{"formula": "beta-Ga2O3", "sg": "C2/m", "case": "S on O's site next to a vacancy of Ga, charge -3, on the Ga site with 4 O at 1.84 to 1.87 Å, the Ga site with 4 O at 1.84 to 1.87 Å, the Ga site with 4 O at 1.84 to 1.87 Å and the O site with 3 Ga at 1.84 to 1.94 Å", "xc": "r²SCAN", "remark": "such values missed their lab check", "initial-state O 1s core-level binding-energy shift relative to the perfect crystal (single atom 1.6 Å from the defect center, lower value of the 2 inequivalent sites at that distance) [eV]": -1.45, "initial-state O 1s core-level binding energy shift relative to the pristine crystal, averaged over 2 atoms at 1.6 Å from the defect center (higher value of 2 inequivalent site types at that distance) [eV]": -0.78, "O 1s binding energy shift relative to defect-free bulk in the initial-state approximation (single atom 2.5 Å from the defect centre) [eV]": -1.48, "O 1s binding-energy shift from the defect-free crystal in the initial-state approximation (average of 2 atoms 2.6 Å from the defect center) [eV]": -1.25, "O 1s binding energy shift relative to defect-free bulk in the initial-state approximation (single atom 2.8 Å from the defect centre) [eV]": -1.50, "O 1s binding energy shift relative to defect-free bulk in the initial-state approximation (single atom 3.4 Å from the defect centre) [eV]": -1.53}
{"formula": "cubic yttrium(III) oxide", "sg": "Ia-3, no. 206", "case": "complex formed by Si incorporated on the Y sublattice and H at an interstitial site (Si_Y–H_i), defect charge +2, Y site with CN = 6, host d(Y–O) = 2.25–2.33 Å", "xc": "r²SCAN", "remark": "such values missed their lab check", "O 1s binding energy shift relative to defect-free bulk in the initial-state approximation (single atom 1.1 Å from the defect centre) [eV]": 1.80, "O 1s binding energy shift relative to defect-free bulk in the initial-state approximation (single atom 2.0 Å from the defect centre) [eV]": 1.18, "initial-state O 1s core-level binding-energy shift relative to the perfect crystal (single atom 2.3 Å from the defect center, lower value of the 2 inequivalent sites at that distance) [eV]": 1.15, "O 1s BE(defective) − BE(pristine), initial state only, single atom, higher-valued of 2 kinds of site at 2.3 Å from the defect centre [eV]": 1.33, "O 1s binding energy shift relative to defect-free bulk in the initial-state approximation (single atom 3.4 Å from the defect centre) [eV]": 0.68, "O 1s binding energy shift relative to defect-free bulk in the initial-state approximation (single atom 3.7 Å from the defect centre) [eV]": 1.28}
{"formula": "wurtzite beryllium monoxide", "sg": "P6_3mc, no. 186", "case": "complex formed by B incorporated on the Be sublattice and a missing Be atom (B_Be–v_Be), charge state -1", "xc": "r²SCAN", "remark": "such values missed their lab check", "O 1s binding energy shift relative to defect-free bulk in the initial-state approximation (single atom 1.0 Å from the defect centre) [eV]": -0.82, "O 1s binding energy shift relative to defect-free bulk in the initial-state approximation (single atom 1.7 Å from the defect centre) [eV]": 0.27, "O 1s binding-energy shift from the defect-free crystal in the initial-state approximation (average of 2 atoms 2.3 Å from the defect center) [eV]": -2.30, "O 1s binding-energy shift from the defect-free crystal in the initial-state approximation (average of 2 atoms 2.6 Å from the defect center) [eV]": 0.47, "O 1s binding energy shift relative to defect-free bulk in the initial-state approximation (single atom 3.0 Å from the defect centre) [eV]": -2.29}
{"formula": "hafnium zirconate", "sg": "Pc, no. 7", "case": "complex formed by Sr incorporated on the Hf sublattice and Ta incorporated on the Hf sublattice (Sr_Hf–Ta_Hf), -1 charge state, polar o-phase, Hf and Zr ordered on alternate (001) planes", "xc": "r²SCAN", "remark": "such values missed their lab check", "initial-state O 1s core-level binding energy shift relative to the pristine crystal, averaged over 2 atoms at 3.2 Å from the defect center (lower value of 2 inequivalent site types at that distance) [eV]": -0.53, "O 1s BE(defective) − BE(pristine), initial state only, single atom, higher-valued of 2 kinds of site at 3.2 Å from the defect centre [eV]": 0.06, "O 1s binding energy shift relative to defect-free bulk in the initial-state approximation (single atom 3.7 Å from the defect centre) [eV]": 0.32, "O 1s binding energy shift relative to defect-free bulk in the initial-state approximation (single atom 3.8 Å from the defect centre) [eV]": -0.08, "O 1s binding energy shift relative to defect-free bulk in the initial-state approximation (single atom 3.9 Å from the defect centre) [eV]": 0.05, "O 1s binding energy shift relative to defect-free bulk in the initial-state approximation (single atom 4.0 Å from the defect centre) [eV]": -0.57}
{"formula": "alpha-quartz GeO2", "sg": "P3121", "case": "vacancy of O next to interstitial H, charge -1", "xc": "r²SCAN", "remark": "such values missed their lab check", "O 1s binding-energy shift from the defect-free crystal in the initial-state approximation (average of 2 atoms 3.4 Å from the defect center) [eV]": -0.79, "O 1s binding-energy shift from the defect-free crystal in the initial-state approximation (average of 2 atoms 3.8 Å from the defect center) [eV]": -1.13, "O 1s binding-energy shift from the defect-free crystal in the initial-state approximation (average of 2 atoms 4.2 Å from the defect center) [eV]": -0.73, "O 1s binding-energy shift from the defect-free crystal in the initial-state approximation (average of 2 atoms 4.5 Å from the defect center) [eV]": -0.88}
{"formula": "alpha-aluminium oxide", "case": "complex formed by C incorporated on the Al sublattice and Y incorporated on the Al sublattice (C_Al–Y_Al), charge state +1", "xc": "r²SCAN", "remark": "such values missed their lab check", "O 1s binding energy shift relative to defect-free bulk in the initial-state approximation (single atom 1.1 Å from the defect centre) [eV]": 3.00, "O 1s binding energy shift relative to defect-free bulk in the initial-state approximation (single atom 1.8 Å from the defect centre) [eV]": -1.25, "O 1s binding energy shift relative to defect-free bulk in the initial-state approximation (single atom 2.0 Å from the defect centre) [eV]": 2.99, "O 1s binding energy shift relative to defect-free bulk in the initial-state approximation (single atom 2.3 Å from the defect centre) [eV]": 0.29, "O 1s binding energy shift relative to defect-free bulk in the initial-state approximation (single atom 2.5 Å from the defect centre) [eV]": -0.62, "O 1s binding energy shift relative to defect-free bulk in the initial-state approximation (single atom 2.7 Å from the defect centre) [eV]": 3.02}
{"formula": "monoclinic ZrO2", "sg": "P21/c", "case": "C on O's site next to Sr on Zr's site, charge +2, on the O site with 3 Zr at 2.05 to 2.16 Å", "xc": "r²SCAN", "remark": "such values missed their lab check", "O 1s binding energy shift relative to defect-free bulk in the initial-state approximation (single atom 3.1 Å from the defect centre) [eV]": -0.21, "O 1s binding energy shift relative to defect-free bulk in the initial-state approximation (single atom 3.2 Å from the defect centre) [eV]": 2.74, "initial-state O 1s core-level binding-energy shift relative to the perfect crystal (single atom 3.4 Å from the defect center, lower value of the 2 inequivalent sites at that distance) [eV]": 0.27, "O 1s BE(defective) − BE(pristine), initial state only, single atom, higher-valued of 2 kinds of site at 3.4 Å from the defect centre [eV]": 0.56, "O 1s binding energy shift relative to defect-free bulk in the initial-state approximation (single atom 4.3 Å from the defect centre) [eV]": 0.69, "O 1s binding energy shift relative to defect-free bulk in the initial-state approximation (single atom 4.4 Å from the defect centre) [eV]": 0.55}
{"formula": "zircon (ZrSiO4)", "case": "complex formed by F incorporated on the O sublattice and P incorporated on the Si sublattice (F_O–P_Si), charge state 0", "xc": "r²SCAN", "remark": "such values missed their lab check", "initial-state O 1s core-level binding energy shift relative to the pristine crystal, averaged over 2 atoms at 3.8 Å from the defect center (lower value of 2 inequivalent site types at that distance) [eV]": -0.21, "O 1s BE(defective) − BE(pristine), initial state only, single atom, higher-valued of 2 kinds of site at 3.8 Å from the defect centre [eV]": -0.02, "initial-state O 1s core-level binding-energy shift relative to the perfect crystal (single atom 5.3 Å from the defect center, lower value of the 2 inequivalent sites at that distance) [eV]": -0.47, "O 1s BE(defective) − BE(pristine), initial state only, single atom, higher-valued of 2 kinds of site at 5.3 Å from the defect centre [eV]": 0.18}